First-principles data

Within r²SCAN, GaRh$_{3}$Mg$_{2}$ (Cmmm) is found to have an electrons per atom (filled shells, Rh 4d) of 8.7, a band centre from the Fermi level (filled shells, Rh 4d) of -2.03 eV, an electrons per atom (filled shells, Ga 4s) of 1.1, a band centre from the Fermi level (filled shells, Ga 4s) of -7.00 eV, an electrons per atom (filled shells, Ga 4p) of 2.3 and a band centre from the Fermi level (filled shells, Ga 4p) of -3.46 eV.

Within r²SCAN, Cu$_{6}$Pd$_{12}$Fe (R$\bar{3}$) is found to have an electrons per atom (filled shells, Fe 3d) of 6.3, a band centre from the Fermi level (filled shells, Fe 3d) of -4.10 eV, an electrons per atom (filled shells, Pd 4d) of 9.4, a band centre from the Fermi level (filled shells, Pd 4d) of -2.69 eV, an electrons per atom (filled shells, Cu 3d) of 9.8 and a band centre from the Fermi level (filled shells, Cu 3d) of -2.15 eV.

Within r²SCAN, In$_{12}$NiLa$_{4}$ (Im$\bar{3}$m) is found to have an electrons per atom (filled shells, La 5d) of 2.4, a band centre from the Fermi level (filled shells, La 5d) of -2.16 eV, an electrons per atom (filled shells, La 4f) of 0.1, a band centre from the Fermi level (filled shells, La 4f) of -1.24 eV, an electrons per atom (filled shells, Ni 3d) of 8.9 and a band centre from the Fermi level (filled shells, Ni 3d) of -1.87 eV.

LaYNiCu (Amm2) was studied in r²SCAN, where its electrons per atom (filled shells, Ni 3d) equals 8.9, its band centre from the Fermi level (filled shells, Ni 3d) equals -1.75 eV, its electrons per atom (filled shells, Cu 3d) equals 9.7 and its band centre from the Fermi level (filled shells, Cu 3d) equals -3.38 eV.

ordered Ba$_{0.2}$Sr$_{0.8}$Te (I4/mmm) was studied in r²SCAN+rVV10, where its electrons per atom (filled shells, Ba 5p) equals 6.0, its band centre from the valence band top (filled shells, Ba 5p) equals -12.45 eV, its electrons per atom (filled shells, Te 5s) equals 1.8, its band centre from the valence band top (filled shells, Te 5s) equals -9.63 eV, its electrons per atom (filled shells, Te 5p) equals 5.4 and its band centre from the valence band top (filled shells, Te 5p) equals -1.22 eV.

Within r²SCAN, TiAg$_{3}$Br$_{2}$F$_{6}$ (C2/m) is found to have an electrons per atom (filled shells, Ag 4d) of 9.8, a band centre from the Fermi level (filled shells, Ag 4d) of -2.24 eV, an electrons per atom (filled shells, Ti 3d) of 1.7, a band centre from the Fermi level (filled shells, Ti 3d) of -4.97 eV, an electrons per atom (filled shells, Br 4p) of 5.4 and a band centre from the Fermi level (filled shells, Br 4p) of -2.47 eV.

Within r²SCAN, CoFe$_{8}$Y$_{3}$ (R$\bar{3}$m) is found to have an electrons per atom (filled shells, Y 4d) of 2.3, a band centre from the Fermi level (filled shells, Y 4d) of -2.04 eV, an electrons per atom (filled shells, Fe 3d) of 6.7, a band centre from the Fermi level (filled shells, Fe 3d) of -2.40 eV, an electrons per atom (filled shells, Co 3d) of 7.8 and a band centre from the Fermi level (filled shells, Co 3d) of -2.10 eV.

Within r²SCAN, Zr10In3Bi3 (P-62m) is found to have an electrons per atom (filled shells, Zr 4d) of 3.1, a band centre from the Fermi level (filled shells, Zr 4d) of -1.66 eV, an electrons per atom (filled shells, In 5s) of 1.2, a band centre from the Fermi level (filled shells, In 5s) of -6.07 eV, an electrons per atom (filled shells, In 5p) of 2.5 and a band centre from the Fermi level (filled shells, In 5p) of -2.11 eV.

Within r²SCAN+rVV10, ordered InAs$_{0.25}$P$_{0.75}$ (P$\bar{4}$3m) is found to have an electrons per atom (filled shells, In 5s) of 1.0, a band centre from the valence band top (filled shells, In 5s) of -6.00 eV, an electrons per atom (filled shells, In 5p) of 1.7, an electrons per atom (filled shells, As 4s) of 1.5, a band centre from the valence band top (filled shells, As 4s) of -10.52 eV and an electrons per atom (filled shells, As 4p) of 3.8.

Ga$_{2}$Au$_{8}$Cu$_{3}$ (P2/m) was studied in r²SCAN, where its electrons per atom (filled shells, Cu 3d) equals 9.8, its band centre from the Fermi level (filled shells, Cu 3d) equals -2.54 eV, its electrons per atom (filled shells, Au 5d) equals 9.7, its band centre from the Fermi level (filled shells, Au 5d) equals -4.79 eV, its electrons per atom (filled shells, Ga 4s) equals 1.4 and its band centre from the Fermi level (filled shells, Ga 4s) equals -6.84 eV.

Zn$_{5}$Au$_{7}$Y (Imm2) was studied in r²SCAN, where its electrons per atom (filled shells, Y 4d) equals 2.3, its band centre from the Fermi level (filled shells, Y 4d) equals -3.19 eV, its electrons per atom (filled shells, Au 5d) equals 9.7, its band centre from the Fermi level (filled shells, Au 5d) equals -4.86 eV, its electrons per atom (filled shells, Zn 3d) equals 10 and its band centre from the Fermi level (filled shells, Zn 3d) equals -7.83 eV.

BaLa2Te3 (P-3m1) was studied in r²SCAN+rVV10, where its electrons per atom (filled shells, Ba 5p) equals 6.0, its band centre from the Fermi level (filled shells, Ba 5p) equals -14.71 eV, its electrons per atom (filled shells, La 5d) equals 2.2, its electrons per atom (filled shells, La 4f) equals 0.2, its band centre from the Fermi level (filled shells, La 4f) equals -2.19 eV and its electrons per atom (filled shells, Te 5s) equals 1.7.